Computed values

According to r2SCAN meta-GGA, an O atom (bonded to 2 In and 1 Ga; 2.59 Å from the defect) at an O vacancy (charge +2; the missing O was bonded to 1 In and 2 Ga; nearest metals In at 2.1 Å, Ga at 2.6 Å, Ga at 2.6 Å, In at 3.3 Å and Zn at 3.4 Å) in low-density a-InGaZnO4 (ρ = 5.53 g/cm³) (remark: not checked against measurements; a learned potential made the glass; without the cell's charged background, about 0.2 eV higher per unit of positive charge; with the core hole its sign may differ) has an initial-state O 1s core-level binding energy shift relative to the O average in the defect-free film of -0.25 eV and a defect-induced initial-state shift in the O 1s binding energy of the same atom of -0.01 eV.
According to r2SCAN-D4//ωB97X-D3(BJ), gaseous CrBr3⁺ (triplet, cation of: chromium tribromide) (remark: a ground state's spin is unsure) has a quintet-state electronic energy with respect to the triplet state of 0.73 eV.
At the r2SCAN-D4//PBE0-D3(BJ) level, the gas-phase reaction Se(SiMe3)2 + H2O → Se(SiMe3)(OH) + SiHMe3 (remark: not checked against measurements) shows a ΔrH(298 K) of 189.7 kJ mol⁻¹.
According to optB88-vdW//r2SCAN+rVV10, the reaction MoO2Cl* + H2 → MoHO2* + HCl on amorphous MoO3 with 4.1 OH per nm² (a model of molybdenum's native oxide), carrying the product of O-H* + MoO2Cl2 → O-MoO2Cl* + HCl (1.46 nm² cell) (remark: not checked against measurements; an approximate top, which may be no true saddle; one patch of a glass that a learned potential made; the precursor's own reaction is doubtful) has an activation barrier relative to the adsorbed state of 1.34 eV and a transition-state energy relative to the separated reactants of 1.27 eV.
At the ωB97X-D3(BJ) level, the transition state of the gas-phase oxidative addition Ir(MeCp) + NH3 → IrH(MeCp)(NH2) (on the singlet potential energy surface) shows a breaking N–H bond length of 1.30 Å, a Mayer bond order for the N-H bond being cleaved of 0.46, a r(Ir–N) for the bond being formed of 2.01 Å, a BO_Mayer(Ir–N) of the forming bond of 0.66, a r(Ir–H) for the bond being formed of 1.71 Å and a BO_Mayer(Ir–H) of the forming bond of 0.56.
At the r2SCAN on HSE06 geometries level, the Ge_Ga–v_Ga pair in beta-gallia [C2/m, monoclinic] (charge -1, spin 1/2, on the Ga site with 4 O at a mean 1.84 Å and the Ga site with 4 O at a mean 1.84 Å, about Cs symmetry, nucleus: O with 3 Ga at 1.84 to 1.96 Å, 2.47 Å from the atom with the most spin) (remark: this charge is never the stable one; in a test radical the isotropic part was over 25% off the all-electron value) shows a ¹⁷O isotropic hyperfine coupling constant of -9.35 MHz and an A_dip(¹⁷O) (A∥ = A_iso + 2A_dip) of -9.81 MHz.
At the rev-vdW-DF2 level, one boron atom incorporated on the aluminum sublattice of CoAl at 2.1 Å below the Al/Co-terminated (110) face (remark: this method missed its lab check on pure metals) shows a ΔE_sub (B from BH3(g) − 3/2 H2(g), Al to Al(s)) of 0.36 eV and an E_seg (vs. equivalent site 4.1 Å deep, negative when this site is preferred) of -0.42 eV.
According to ωB97M-V//ωB97X-D3(BJ), the gas-phase dissociation SnMe⁺ → Sn⁺ + CH3 (remark: not checked against measurements) has an energy of dissociation at 0 K of 2.58 eV.
According to PBE0-D3(BJ)//ωB97X-D3(BJ), the gas-phase reaction e + Ir(NH3) → NH3⁺ + Ir + 2e (remark: not checked against measurements) has a thermochemical threshold at 0 K of 10.96 eV.
According to r2SCAN+rVV10, the reaction Cl(g) → Cl(surface) on Ru(0001) with O preadsorbed in 25% of the hcp hollows (2×2) after an uptake of 4.0 × 10¹⁴ Cl atoms/cm² (surface unit cell of 1.01 nm²) (remark: this method missed its lab check; a rebuilt layer, which a real surface needn't reach) has a coverage-averaged reaction energy, 0 → this coverage of -3.68 eV.
At the HSE06-D3(BJ)//r2SCAN+rVV10 level, the reaction SiMe2(C2H4CF3)(NMe2) → SiMe2(C2H4CF3)* + NMe2* (SiMe2(C2H4CF3)(NMe2) = (dimethylamino)dimethyl(3,3,3-trifluoropropyl)silane) on amorphous Al2O3 with 7.2 OH per 100 Å² of surface (1.11 nm² surface unit cell) (remark: not checked against measurements; one patch of a glass that a learned potential made; other bonds change too; the slab has a lower form) shows a reaction energy from the separated reactants to the adsorbed products of 0.02 eV.
According to PBE0-D3(BJ)/SMD//B3LYP-D4 with no outer waters and a literature proton hydration energy, the aqueous equilibrium [TeO(HO2)(OH)4]⁻ ⇌ [TeO2(HO2)(OH)3]²⁻ + H⁺ (ligand, in any protonation state: peroxide) (remark: the same calculation in ωB97M-V/SMD missed its lab check; the method's mean absolute error on like measurements is 4.1 log units) has an acid dissociation constant (pKa) at 25 °C of 13.7.
At the ωB97M-V/SMD//B3LYP-D4 level, the Si–N scission reaction between F⁻ and a water-solvated silicon nitride cluster (Si(NH2)(OH)2-N(SiH3)2) (1 M etchant, 3 more waters treated explicitly, associative channel) (remark: this method missed its lab check) shows a Gibbs energy change ΔG for forming the prereaction complex from the separated reactants at 25 °C of 19.5 kJ mol⁻¹, a ΔG‡(TS1) vs. separated reactants (Si–F formation, 25 °C) of 41.4 kJ mol⁻¹, a Gibbs free energy of the intermediate (adduct) relative to the separated reactants at 25 °C of 30.7 kJ mol⁻¹, a free energy of the second transition state (Si–N bond breaking) relative to the isolated reactants at 25 °C of 80.2 kJ mol⁻¹ and a ΔG of the product complex vs. separated reactants (25 °C) of -9.2 kJ mol⁻¹.
According to rev-vdW-DF2//r2SCAN+rVV10, the reaction Zr* + 4 F* + 3 Hhfac(g) → ZrF(hfac)3(g) + 3 HF(g) at the added Zr atom (originally bonded to 6 F) on β-ZrF4(100) with one added ZrF4 unit (1.54 nm² cell) (remark: r2SCAN+rVV10 missed its lab check on which materials etch) has a total reaction energy per atom removed of 1.15 eV.
According to r2SCAN+rVV10, the reaction Si-O + HF → Si-F + H-O of one molecule with one Si-O bond in a-Hf2Si2O5N2 (at one 1.64 Å bond picked for a low transition state and for a low product, with the attacked Si bonded to 3 O and 1 N, and the leaving O to 1 Si and 2 Hf at angles of 90° and 138° to the bond) (remark: not checked against measurements; a learned potential made the glass; the search is unsure in glasses with a metal) has an energy of the molecular precursor state relative to the gas-phase molecule plus the empty glass of -0.62 eV.
According to PBE0-D3(BJ)//ωB97X-D3(BJ), the gas-phase dissociative electron attachment e⁻ + ZrCl3(NSi2H6) → ZrCl3 + NSi2H6⁻ (remark: not checked against measurements) has a thermochemical threshold at 0 K of 1.68 eV.
At the RPBE//rev-vdW-DF2 level, the elementary step SiBr2Cl2* + * → SiBrCl2* + Br* on TaSi2(10-12) with Si termination shows a transition-state energy relative to the gas-phase reactant of 0.86 eV.
At the r2SCAN+rVV10 + spin-orbit coupling level, substitutional Ge on the Se site in a freestanding puckered GeSe monolayer (remark: the same atoms are lower as another defect; such values missed their lab check) shows a (+1/0) CTL above the VBM of -0.19 eV, a (+1/0) CTL below the CBM of 1.76 eV, a vacuum-referenced (+1/0) charge transition level of -5.16 eV, a (0/−1) CTL above the VBM of 1.03 eV, a (0/−1) CTL below the CBM of 0.54 eV and a vacuum-referenced (0/-1) charge transition level of -3.94 eV.
At the PBE0-D3(BJ) level, the gas-phase reaction [GaCl2(OtBu)]2 → 2 GaCl2(OtBu) (remark: not checked against measurements) shows a dissociation enthalpy at 298 K of 240.1 kJ mol⁻¹ and an entropy of reaction at 298 K and 1 bar of 220 J/(mol K).
At the ωB97M-V//PBE0-D3(BJ) level, the gas-phase reaction Co(dmap)2 + H2O → Co(OH)(dmap) + Hdmap (dmap: 1-dimethylamino-2-propoxo) (remark: not checked against measurements; the saddle lies below the separated products; spin-contaminated; the products need a change of spin; the barrier from the reactants' complex may be much higher) shows an enthalpy of activation at 298 K (one step, relative to separated reactants) of 11.2 kJ mol⁻¹, a one-step Gibbs activation energy at 298 K and 1 bar with respect to the free reactants of 58 kJ mol⁻¹, a one-step Gibbs activation energy at 500 K and 1 bar with respect to the free reactants of 89 kJ mol⁻¹ and a one-step Gibbs activation energy at 700 K and 1 bar with respect to the free reactants of 121 kJ mol⁻¹.
According to transition-state theory on PBEsol with r2SCAN+rVV10's prefactor, a single W adatom on one layer of pseudomorphic Ta on Mo(110) (remark: not checked against measurements; the added element's arrangement is assumed) has a Γ_hop per path in the easiest direction at 25 °C of 66 s⁻¹, a Γ_hop per path in the easiest direction at 100 °C of 8400 s⁻¹, a Γ_hop per path in the easiest direction at 250 °C of 2.1e+06 s⁻¹ and a Γ_hop per path in the easiest direction at 400 °C of 4.5e+07 s⁻¹.
At the r2SCAN meta-GGA level, a suspended (110)-oriented film, 0.23 nm in thickness, of molybdenum disilicide [I4/mmm, tetragonal] (thickness of 1 atomic plane) (remark: magnetic here, unlike the bulk, perhaps spuriously) shows a largest local magnetic moment on any atom of 1.94 μ_B, a lowest signed atom-resolved magnetic moment (positive along the largest moment) of -0.07 μ_B and a signed sum of atomic magnetic moments in the 3-atom cell of 1.80 μ_B.
At the HSE06 hybrid DFT level, H interstitial defect in the vicinity of the orthorhombic HfO2(100)/a-SiO2 interface (0.8 Å into the amorphous SiO2 from interface 2, bonded to 1 O at charge +1, bonded to 2 Hf at charge -1, Fermi level at the VBM of orthorhombic HfO2, against H2 molecules) (remark: one site in one model; the H stays a proton, with its electrons on the stack's own atoms; not checked against measurements) shows a defect formation energy in charge state 0 of 2.28 eV.
At the r2SCAN meta-GGA level, bismuth-doped germanium (Fd-3m) with a substitutional dopant concentration of 6.8×10²⁰ cm⁻³ (1.56 at.%) (neutral dopants arranged periodically, fixed undoped r2SCAN cell, without spin-orbit interaction, E_c evaluated at L) (remark: not checked against measurements; the sampled k-points may miss some valleys) shows a penetration of the Fermi level into the conduction band of 0.404 eV.
According to RPBE, Ti substituting for Ni at the Σ3 (111)[1-10] symmetric tilt grain boundary in CsCl-type NiAl (one solute atom per 0.57 nm²) (remark: not checked against measurements) has an impurity segregation energy at the most favourable site with respect to a substitutional lattice site in bulk NiAl (negative = exothermic) of -0.66 eV.
At the DFT-LDA level, monoclinic ZrO2 (P21/c) alloyed with Lu and Nb at 3.12% and 3.12% of the metal sites, respectively (cell and ions relaxed to zero stress, single Zr30LuNbO64 SQS cell) (remark: not checked against measurements) shows a relative energy with respect to the ferroelectric Pca2_1 phase of -38.4 meV per formula unit.
According to PBEsol ΔSCF on r2SCAN+rVV10 geometries, a surface Hf atom (bonded to 6 O, and to O of the adsorbate; 1.3 Å below the adsorbate-free surface's top heavy atom; one of 2 alike) beside intact adsorbed hexafluoroacetylacetone (enol) on bare monoclinic HfO2(-111) (coverage 0.76 per nm²) (remark: its lab check passed, but had no case like this; at best metastable, as a reacted form is lower; less sure for a transition metal in a compound) has a XPS chemical shift of Hf 4f7/2 from the substrate component of -0.07 eV.
According to HSE06 ΔSCF, a Zr atom (bonded to 6 O at 2.06 to 2.33 Å; 2.3 Å from the defect's centre; 0.9 Å into the orthorhombic Hf0.5Zr0.5O2 from the interface) at an O vacancy (charge -2; 0.3 Å into the orthorhombic Hf0.5Zr0.5O2 from the interface) in a stack of orthorhombic Hf0.5Zr0.5O2(100) film on an amorphous SiO2 substrate (remark: atoms' shifts narrowly missed their lab check; one small model of the interface; the alloy is an ordered stand-in) has a Zr 3d core-level shift relative to the same atom in the defect-free structure of -2.20 eV.
At the r2SCAN+rVV10 level, an inhibitor layer of trimethoxy(propyl)silane (bound by Si(nPr)(OMe)3 → SiC6H15O3* + ½ H2) on clean Cu(111) (1.48 nm² surface unit cell) (remark: this method missed its lab check on layers' densities and losses; the full layer is bonded otherwise than a lone molecule; the full layer is unfavourable at 200 °C and 100 Pa; this layer may not form) shows a stepwise reaction energy per added molecule for a coverage increase from 1.3 to 2 molecules/nm² of -0.10 eV and a stepwise reaction energy per added molecule for a coverage increase from 2 to 2.7 molecules/nm² of 1.40 eV.
According to LAK on r2SCAN geometries, an O atom (bonded to 1 In, 1 Ga and 1 Zn at 1.88 to 2.04 Å) in amorphous In-Ga-Zn oxide (In:Ga:Zn = 2:2:1) (defect-free, quenched sample 6) (remark: such values missed their lab check; a learned potential made the glass) has a ¹⁷O quadrupolar coupling constant C_Q of 4.91 MHz.
At the r2SCAN meta-GGA level, an O atom (bonded to 3 In and 1 Zn at 2.08 to 2.32 Å) in amorphous mixed oxide of indium, gallium and zinc in the atomic proportions 3:1:2 (pristine, quenched model 7) (remark: such values missed their lab check; a learned potential made the glass) shows a ¹⁷O quadrupolar coupling constant C_Q of -3.24 MHz and a quadrupole asymmetry parameter η of 0.84.
According to r2SCAN-D4/SMD//B3LYP-D4 with no outer waters and a literature proton hydration energy, the dissociation of [Ag(H2O)5]⁺ into [Ag(OH)(H2O)], 3 H2O and H⁺ in aqueous solution (remark: the same calculation in ωB97M-V/SMD missed its lab check; the method's mean absolute error on like measurements is 4.0 log units; a structure keeps a stray imaginary mode) has an acid dissociation constant (pKa) at 25 °C of 8.9.